## amorphous 5:1:6 indium-gallium-zinc oxide, O atom (neighbours Zn at 1.86 Å (which has 4 O), Zn at 1.89 Å (4 O), In at 2.05 Å (3 O); 3.53 Å from the defect) at an O vacancy (charge +1; the missing O was bonded to 2 In and 2 Zn; nearest metals In at 2.0 Å, Zn at 2.1 Å, In at 2.2 Å, Zn at 2.6 Å and Ga at 3.6 Å)
LAK on r²SCAN geometries results
remark: not checked against measurements; a learned potential made the glass; this form is never the stable one in HSE06
Fermi contact coupling A_iso of ¹⁷O: -23.4 MHz
¹⁷O hyperfine principal value (smallest in magnitude): -13.8 MHz
intermediate-magnitude ¹⁷O A-tensor principal component: -13.9 MHz
principal value of A(¹⁷O) with the largest magnitude: -42.4 MHz

## amorphous InGaZnO4, O atom (neighbours Ga at 1.89 Å (which has 4 O), Zn at 1.99 Å (4 O), Zn at 2.12 Å (4 O), In at 2.25 Å (4 O); 5.79 Å from the defect) at an O vacancy holding one H (charge 0; as H on metal; the missing O was bonded to 2 In and 1 Ga; nearest metals Ga at 2.1 Å, Ga at 2.3 Å, In at 2.5 Å, In at 2.7 Å and In at 3.4 Å)
r²SCAN results
remark: not checked against measurements; a learned potential made the glass; it may ionize in a larger cell; this form is never the stable one in HSE06
Fermi contact coupling A_iso of ¹⁷O: -147 MHz
¹⁷O hyperfine principal value (smallest in magnitude): -137 MHz
intermediate-magnitude ¹⁷O A-tensor principal component: -137 MHz
principal value of A(¹⁷O) with the largest magnitude: -168 MHz

## amorphous In-Ga-Zn oxide (In:Ga:Zn = 4:1:1), O atom (neighbours Zn at 1.97 Å (which has 4 O), In at 2.09 Å (5 O), In at 2.09 Å (3 O); 3.5 Å from the defect) at an O vacancy holding one H (charge 0; as H on metal; the missing O was bonded to 1 In and 2 Ga; nearest metals In at 1.9 Å, Zn at 2.0 Å, In at 2.4 Å, In at 2.5 Å and Ga at 3.4 Å)
LAK on r²SCAN geometries results
remark: not checked against measurements; a learned potential made the glass; the structure isn't a minimum in HSE06; this form is never the stable one in HSE06
Fermi contact coupling A_iso of ¹⁷O: -37.3 MHz
¹⁷O hyperfine principal value (smallest in magnitude): -25.3 MHz
intermediate-magnitude ¹⁷O A-tensor principal component: -25.9 MHz
principal value of A(¹⁷O) with the largest magnitude: -60.6 MHz

## amorphous 1:1:2 indium-gallium-zinc oxide, O atom (neighbours Ga at 1.79 Å (which has 3 O), Zn at 1.96 Å (4 O), Zn at 2.00 Å (4 O); 2.65 Å from the defect) at an O vacancy (charge +1; the missing O was bonded to 2 Ga and 1 Zn; nearest metals Ga at 1.6 Å, Ga at 2.0 Å, Zn at 2.3 Å, Zn at 3.5 Å and Ga at 3.6 Å)
r²SCAN results
remark: not checked against measurements; a learned potential made the glass; this form is never the stable one in HSE06
Fermi contact coupling A_iso of ¹⁷O: -33.3 MHz
¹⁷O hyperfine principal value (smallest in magnitude): -19.2 MHz
intermediate-magnitude ¹⁷O A-tensor principal component: -20.0 MHz
principal value of A(¹⁷O) with the largest magnitude: -60.6 MHz

## amorphous ternary oxide containing gallium and zinc in a mole ratio of 5 to 1, O atom (neighbours Ga at 1.78 Å (which has 4 O), Ga at 1.82 Å (4 O); 2.51 Å from the defect) at an O vacancy holding two H (charge +1; as unbonded H and H on metal; the missing O was bonded to 3 Ga; nearest metals Ga at 1.7 Å, Ga at 2.1 Å, Ga at 2.5 Å, Ga at 3.0 Å and Ga at 3.4 Å)
HSE06 on r²SCAN geometries results
remark: a learned potential made the glass; this form is never the stable one in HSE06
Fermi contact coupling A_iso of ¹⁷O: -8.2 MHz
¹⁷O hyperfine principal value (smallest in magnitude): 4.1 MHz
intermediate-magnitude ¹⁷O A-tensor principal component: 4.6 MHz
principal value of A(¹⁷O) with the largest magnitude: -33.2 MHz

## amorphous 2:3:1 indium-gallium-zinc oxide, O atom (neighbours Ga at 1.92 Å (which has 5 O), In at 2.10 Å (3 O), In at 2.25 Å (5 O); 2.56 Å from the defect) at an O vacancy (charge +1; the missing O was bonded to 3 In; nearest metals In at 1.7 Å, In at 2.2 Å, In at 2.3 Å, Ga at 3.1 Å and Zn at 3.4 Å)
HSE06 on r²SCAN geometries results
remark: not checked against measurements; a learned potential made the glass; this form is never the stable one in HSE06
Fermi contact coupling A_iso of ¹⁷O: -74.0 MHz
¹⁷O hyperfine principal value (smallest in magnitude): -55.0 MHz
intermediate-magnitude ¹⁷O A-tensor principal component: -55.0 MHz
principal value of A(¹⁷O) with the largest magnitude: -113 MHz

## amorphous ternary oxide containing indium and zinc in a mole ratio of 5 to 1, O atom (neighbours In at 2.10 Å (which has 5 O), In at 2.12 Å (5 O), In at 2.15 Å (6 O); 2.96 Å from the defect) at an O vacancy (charge +1; the missing O was bonded to 3 In; nearest metals In at 1.9 Å, In at 2.0 Å, In at 2.1 Å, In at 3.5 Å and In at 3.8 Å)
HSE06 on r²SCAN geometries results
remark: not checked against measurements; a learned potential made the glass; it may ionize in a larger cell; this form is never the stable one in HSE06
Fermi contact coupling A_iso of ¹⁷O: -38.9 MHz
¹⁷O hyperfine principal value (smallest in magnitude): -30.6 MHz
intermediate-magnitude ¹⁷O A-tensor principal component: -30.8 MHz
principal value of A(¹⁷O) with the largest magnitude: -55.4 MHz

## amorphous In-Ga-Zn oxide (In:Ga:Zn = 1:2:1), O atom (neighbours Ga at 1.85 Å (which has 4 O), Zn at 1.94 Å (5 O), In at 2.10 Å (6 O); H at 2.10 Å; 2.1 Å from the defect) at interstitial H (charge 0; as unbonded H; nearest metals Zn at 2.3 Å, Ga at 2.5 Å, Zn at 2.7 Å, Ga at 2.7 Å and In at 2.7 Å)
HSE06 on r²SCAN geometries results
remark: a learned potential made the glass; this form is never the stable one in HSE06
Fermi contact coupling A_iso of ¹⁷O: -68.0 MHz
¹⁷O hyperfine principal value (smallest in magnitude): -51.0 MHz
intermediate-magnitude ¹⁷O A-tensor principal component: -51.0 MHz
principal value of A(¹⁷O) with the largest magnitude: -102 MHz

## amorphous ternary oxide containing indium and zinc in a mole ratio of 1 to 3, O atom (neighbours Zn at 1.96 Å (which has 4 O), Zn at 1.99 Å (5 O), Zn at 2.00 Å (4 O), In at 2.34 Å (6 O); 3.44 Å from the defect) at an O vacancy (charge +1; the missing O was bonded to 2 In and 2 Zn; nearest metals Zn at 1.8 Å, Zn at 2.3 Å, In at 2.4 Å, In at 2.6 Å and Zn at 2.8 Å)
HSE06 on r²SCAN geometries results
remark: not checked against measurements; a learned potential made the glass; it may ionize in a larger cell; this form is never the stable one in HSE06
Fermi contact coupling A_iso of ¹⁷O: -48.0 MHz
¹⁷O hyperfine principal value (smallest in magnitude): -39.7 MHz
intermediate-magnitude ¹⁷O A-tensor principal component: -39.9 MHz
principal value of A(¹⁷O) with the largest magnitude: -64.3 MHz

## amorphous 5:1:3 indium-gallium-zinc oxide, O atom (neighbours In at 2.12 Å (which has 5 O), In at 2.13 Å (5 O), In at 2.28 Å (5 O), In at 2.45 Å (5 O); 2.85 Å from the defect) at an O vacancy (charge +1; the missing O was bonded to 2 In, 1 Ga and 1 Zn; nearest metals In at 2.1 Å, Zn at 2.3 Å, In at 2.6 Å, In at 3.2 Å and Ga at 3.2 Å)
LAK on r²SCAN geometries results
remark: not checked against measurements; a learned potential made the glass; it may ionize in a larger cell; this form is never the stable one in HSE06
Fermi contact coupling A_iso of ¹⁷O: -63.9 MHz
¹⁷O hyperfine principal value (smallest in magnitude): -57.2 MHz
intermediate-magnitude ¹⁷O A-tensor principal component: -57.3 MHz
principal value of A(¹⁷O) with the largest magnitude: -77.1 MHz

## amorphous 1:4:1 indium-gallium-zinc oxide, O atom (neighbours Ga at 1.93 Å (which has 5 O), Ga at 1.96 Å (3 O), In at 2.19 Å (5 O); 2.74 Å from the defect) at an O vacancy holding two H (charge +1; as H2; the missing O was bonded to 3 Ga; nearest metals Ga at 1.9 Å, Ga at 2.4 Å, Ga at 2.8 Å, Ga at 3.0 Å and Ga at 3.2 Å)
r²SCAN results
remark: not checked against measurements; a learned potential made the glass; this form is never the stable one in HSE06
Fermi contact coupling A_iso of ¹⁷O: -68.9 MHz
¹⁷O hyperfine principal value (smallest in magnitude): -59.1 MHz
intermediate-magnitude ¹⁷O A-tensor principal component: -59.4 MHz
principal value of A(¹⁷O) with the largest magnitude: -88.3 MHz

## amorphous ternary oxide containing indium and zinc in a mole ratio of 1 to 2, O atom (neighbours Zn at 1.99 Å (which has 4 O), Zn at 1.99 Å (4 O), Zn at 1.99 Å (4 O), In at 2.28 Å (6 O); H at 2.17 Å; 2.17 Å from the defect) at interstitial H (charge 0; as H on metal; nearest metals Zn at 1.7 Å, In at 2.0 Å, Zn at 2.3 Å, In at 2.8 Å and In at 2.9 Å)
LAK on r²SCAN geometries results
remark: a learned potential made the glass; the structure isn't a minimum in HSE06; this form is never the stable one in HSE06
Fermi contact coupling A_iso of ¹⁷O: -44.0 MHz
¹⁷O hyperfine principal value (smallest in magnitude): -18.0 MHz
intermediate-magnitude ¹⁷O A-tensor principal component: -18.0 MHz
principal value of A(¹⁷O) with the largest magnitude: -98.0 MHz

## amorphous Ga-Zn oxide (Ga:Zn = 1:5), O atom (neighbours Ga at 1.91 Å (which has 3 O), Zn at 2.02 Å (4 O), Zn at 2.03 Å (4 O), Zn at 2.05 Å (4 O); 3.2 Å from the defect) at an O vacancy (charge +1; the missing O was bonded to 2 Ga and 1 Zn; nearest metals Ga at 1.6 Å, Zn at 1.8 Å, Ga at 2.1 Å, Zn at 3.4 Å and Zn at 3.4 Å)
HSE06 on r²SCAN geometries results
remark: not checked against measurements; a learned potential made the glass; this form is never the stable one in HSE06
Fermi contact coupling A_iso of ¹⁷O: -40.8 MHz
¹⁷O hyperfine principal value (smallest in magnitude): -28.6 MHz
intermediate-magnitude ¹⁷O A-tensor principal component: -28.9 MHz
principal value of A(¹⁷O) with the largest magnitude: -64.7 MHz

## amorphous form of Ga₂O₃, O atom (neighbours Ga at 1.88 Å (which has 3 O), Ga at 1.90 Å (4 O), Ga at 1.92 Å (5 O); 2.95 Å from the defect) at an O vacancy (charge +1; the missing O was bonded to 4 Ga; nearest metals Ga at 1.8 Å, Ga at 2.2 Å, Ga at 2.2 Å, Ga at 2.3 Å and Ga at 3.4 Å)
HSE06 on r²SCAN geometries results
remark: not checked against measurements; a learned potential made the glass; this form is never the stable one in HSE06
Fermi contact coupling A_iso of ¹⁷O: -40.4 MHz
¹⁷O hyperfine principal value (smallest in magnitude): -31.2 MHz
intermediate-magnitude ¹⁷O A-tensor principal component: -31.6 MHz
principal value of A(¹⁷O) with the largest magnitude: -58.5 MHz

## amorphous 1:3:2 indium-gallium-zinc oxide, O atom (neighbours Ga at 1.84 Å (which has 4 O), Ga at 1.84 Å (3 O), Ga at 2.03 Å (5 O); 3.23 Å from the defect) at an O vacancy holding one H (charge 0; as H on metal; the missing O was bonded to 2 Ga and 1 Zn; nearest metals Ga at 1.6 Å, Ga at 1.9 Å, Zn at 2.2 Å, Ga at 3.2 Å and Ga at 3.3 Å)
r²SCAN results
remark: not checked against measurements; a learned potential made the glass; this form is never the stable one in HSE06
Fermi contact coupling A_iso of ¹⁷O: -53.0 MHz
¹⁷O hyperfine principal value (smallest in magnitude): -43.7 MHz
intermediate-magnitude ¹⁷O A-tensor principal component: -44.0 MHz
principal value of A(¹⁷O) with the largest magnitude: -71.4 MHz

## amorphous In-Zn oxide (In:Zn = 1:1), O atom (neighbours In at 2.07 Å (which has 4 O), Zn at 2.10 Å (5 O), In at 2.12 Å (5 O), In at 2.16 Å (5 O); 2.83 Å from the defect) with the most spin in its sphere at an O vacancy (charge +1; the missing O was bonded to 3 In; nearest metals In at 2.2 Å, In at 2.2 Å, In at 2.4 Å, Zn at 3.2 Å and Zn at 3.4 Å)
HSE06 on r²SCAN geometries results
remark: not checked against measurements; a learned potential made the glass; it may ionize in a larger cell; this form is never the stable one in HSE06
Fermi contact coupling A_iso of ¹⁷O: -95.0 MHz
¹⁷O hyperfine principal value (smallest in magnitude): -78.0 MHz
intermediate-magnitude ¹⁷O A-tensor principal component: -79.0 MHz
principal value of A(¹⁷O) with the largest magnitude: -128 MHz